LAK on r²SCAN geometries run on amorphous Ga2O3, O atom (bonded to 3 Ga; 3.08 Å from the defect) (the highest in coupling of 3 such) at an O vacancy (charge 0; the missing O was bonded to 3 Ga; nearest metals Ga at 1.3 Å, Ga at 1.8 Å, Ga at 1.9 Å, Ga at 3.2 Å and Ga at 3.4 Å) (remark: such values missed their lab check; a learned potential made the glass; includes a lasting rearrangement of the glass) finished: ¹⁷O QCC (C_Q) = 6.09 MHz
r²SCAN run on non-crystalline InGaZnO4, In atom (neighbours O at 2.16, 2.18, 2.23 and 2.24 Å; H at 1.85 Å; nearest metal Ga at 3.16 Å; 1.85 Å from the defect) at interstitial H (charge -1; as H on metal; nearest metals In at 1.8 Å, In at 1.9 Å, Ga at 3.1 Å, Ga at 3.2 Å and Zn at 3.4 Å) (remark: such values missed their lab check, which had only other elements; a learned potential made the glass; usually not the lowest form at this charge; includes a lasting rearrangement of the glass) finished: ¹¹⁵In quadrupolar coupling constant C_Q = -158 MHz, η_Q = 0.23
HSE06 run on Si dangling bond (backed by three Si) with added OH near the interface of HfO2 on Si(001), 0.6 Å deep in Si, interface 1, top HfO2/Si(001) interface (remark: one site in one model; the site was built around H, so may be tight; a lower structure may be missing; not checked against measurements) finished: passivation reaction energy (negative if exothermic) exchanging atoms with O2 molecules and H2 molecules (Fermi level at mid-gap of Si) = -3.88 eV, E(products) − E(reactants) for passivation by H2O yielding 1/2 H2, with ε_F at silicon midgap = -1.27 eV
PBE0-D3(BJ) run on gas-phase reaction As(OMe)3 → AsH(OMe)2 + HCHO (remark: not checked against measurements) finished: reaction enthalpy ΔH_r at T = 298 K = 134.6 kJ/mol, entropy of reaction at 298 K and 1 bar = 155 J/(mol K)
optB88-vdW//r²SCAN+rVV10 run on bare Ru(0001), reaction Ru(dmbd)(CO)3 → Ru(dmbd)(CO)3* (between the inhibitors; Ru(dmbd)(CO)3 = tricarbonyl(2,3-dimethylbutadiene)ruthenium) at a full inhibitor layer of aniline (bound by aniline → C6H6N* + ½ H2; 1.9 per nm²), 1.57 nm² cell (remark: not checked against measurements; other bonds change too) finished: reaction energy to the adsorbed products, relative to the separated reactants = -3.10 eV
r²SCAN+rVV10 run on single Mn atom on freestanding 1T-HfS2 monolayer with one S vacancy in the top S layer, activated state for permeation through the membrane finished: z (mid-plane of the sheet = 0) = 0.45 Å, atoms-in-molecules (AIM) charge on Mn = 0.30 e, minimum Mn–S separation = 2.57 Å, minimum Mn–Hf separation = 2.61 Å, deformation energy, E_def, of the 2D sheet = 0.33 eV
PBEsol on rescaled r²SCAN geometries run on tantalum nitride (TaN) [P-6m2], H at a vacancy trap on the Ta sublattice (remark: not checked against measurements) finished: common logarithm of the vacancy content per matrix atom that puts half of the H in H–vacancy complexes at 100 °C = -18.1, common logarithm of the vacancy content per matrix atom that puts half of the H in H–vacancy complexes at 400 °C = -10.4, common logarithm of the vacancy content per matrix atom that puts half of the H in H–vacancy complexes at 800 °C = -6.8
LC-ωPBE-D3(BJ)/SMD//B3LYP-D4 with no outer waters run on the aqueous conversion of [Ti(C2H5O2)(OH)3] (distorted trigonal bipyramidal, singlet, ligand bound by 1 alcohol O and 1 alcohol OH, protonated at coordinated alcohol O) to [Ti(C2H5O2)(OH)3(H2O)2] (octahedral, singlet, ligand bound by 1 alcohol O, protonated at alcohol O), balanced by liquid water; ligand, in any protonation state: ethylene glycol (remark: not checked against measurements) finished: ΔG° at 25 °C = 40.3 kJ/mol
ωB97M-V//ωB97X-D3(BJ) run on gaseous GeH2Cl2, name: dichlorogermane finished: Ge 4p AO contribution to the excess-electron MO (optimized anion) = 40 %, Cl 3p AO contribution to the excess-electron MO (optimized anion) = 33 %, Ge 4s AO contribution to the excess-electron MO (optimized anion) = 19 %, H 1s AO contribution to the excess-electron MO (optimized anion) = 5 %, RMS radius of the excess-electron orbital in the relaxed anion = 2.1 Å
rev-vdW-DF2//r²SCAN+rVV10 run on AlN(10-10), with one NH2 on each top Al and one H on each top N, after replacing 2.2 NH2 per nm² by F, 0.93 nm² cell finished: ΔE_vac vs. the unmodified surface (referenced to the potential deep in the slab) = 0.58 eV
optB88-vdW//rev-vdW-DF2 run on Al/Rh-terminated RhAl(110) surface with adsorbed Al(N(CH3)2)2F (remark: the same calculation in rev-vdW-DF2 missed its lab check) finished: adsorption energy E_ads (negative = bound) = -2.89 eV, ΔE_f (vs. Al(s), CH4(g), NH3(g), HF(g), H2(g)) = -1.26 eV
GGA-PBEsol run on hydroxylated α-Al2O3(0001), with 15.3 bridging OH per nm², band of the O-H stretch of weakly hydrogen-bonded OH bonded to two Al and Hf (2 modes per cell) at the reacting site after the step O-H* + O-HfCl3* → (O)2HfCl2* + HCl (earlier: HfCl4 binds at O-H and loses Cl as HCl), 1.4 nm² cell (remark: such values missed their lab check in r2SCAN+rVV10; the product may have lower forms) finished: intensity-weighted mean harmonic frequency = 3510 cm⁻¹
r²SCAN+rVV10 run on a-HfO2 with a surface OH coverage of 6.7 per nm², reaction O-[C3H9Si]* + Hf(MeCp)2Me(OMe) → O-Hf(MeCp)2(OMe)* + [C3H9Si]Me (Hf(MeCp)2Me(OMe) = methoxo(methyl)bis(methylcyclopentadienyl)hafnium) at a full inhibitor layer of (dimethylamino)trimethylsilane (bound by SiMe3(NMe2) + H* → SiC3H9* + C2H7N; 2.5 per nm²), less one molecule per cell,, 1.19 nm² periodic slab model (remark: an unconfirmed saddle; one patch of a glass that a learned potential made) finished: net Bader charge of the reacting O atom at the TS = -1.50 e, net Bader charge of the reacting Si atom at the TS = 2.92 e, net Bader charge of the reacting Hf atom at the TS = 2.35 e, net Bader charge of the reacting C atom at the TS = -0.60 e
r²SCAN run on Si0.5Ge0.5(100)-(2×1), with one H on each dimer atom, recoil ejection of SiH from the surface, kick along the outward normal to the group SiH as a whole, which has 3 Si-Ge bonds to the surface and whose Si lies 1.47 Å below the highest atom, 1.22 nm² cell at 0 K (remark: not checked against measurements) finished: frozen-geometry removal energy E_rem of neutral SiH = 6.52 eV
GGA-PBEsol run on W [Im-3m], step along [1-10] on the (110) surface, unreconstructed, one layer high, from the vicinal (9 9 -2) surface with terraces 14.2 Å wide, mean over the W atoms with 10 neighbours within 3.28 Å finished: displacement u_⊥ from the bulk lattice site (normal to the vicinal plane, positive outwards) = -0.07 Å, average change from bulk in the lengths of bonds to neighboring atoms = -1.2 %, centre of the occupied d band (ε_d − E_F) = -2.42 eV
transition-state theory on optB88-vdW//r²SCAN+rVV10 run on amorphous Si3N4 film surface with NH2 and NH site densities of 4.3 and 4.3 nm⁻², respectively, reaction PH2(tBu) → C4H10P* + H* (by P-H scission, with the H going to the surface's N, opening one of the surface's Si-N bonds; PH2(tBu) = (tert-butyl)phosphine), 1.16 nm² supercell, gas pressure 10 Pa (remark: r2SCAN+rVV10 missed its lab check on sticking probabilities; its edge-sharing tetrahedra may be unusually reactive; one patch of a glass that a learned potential made; the slab has a lower form) finished: Arrhenius activation energy of the reaction from the adsorbed state at 250 °C = 1.81 eV, log10(k/s⁻¹) from the adsorbed state at 250 °C = -6.0, log10 k_r (reverse reaction, k_r in s⁻¹) at 250 °C = 4.1, lg(r_f / s⁻¹) per site, reverse reaction excluded, T = 250 °C = -12.8